| crystal | symmetry | case | theory | remark | typical Mo–Mo nearest-neighbor distance [Å] | typical nearest-neighbor distance from Mo to Cu [Å] | typical Cu–Cu nearest-neighbor distance [Å] |
|---|---|---|---|---|---|---|---|
| copper | Fm$\bar{3}$m, cubic | random substitution of copper by molybdenum, 12.0 per 100 host sites, ferromagnetic initial configuration | DFT (PBEsol) | relaxed without spin | 2.44 | 2.56 | 2.49 |